{"compound": "HoCo3Cu2", "space_group": "No. 191", "system": "(10-10)-oriented surface, Cu-terminated, with 2 Co beneath and, on the other side, HoCo-terminated, with Cu beneath", "method": "r²SCAN", "mean surface excess energy per unit area [J/m^2]": 1.84, "average tensile surface stress (τ11 + τ22)/2 [N/m]": 1.1}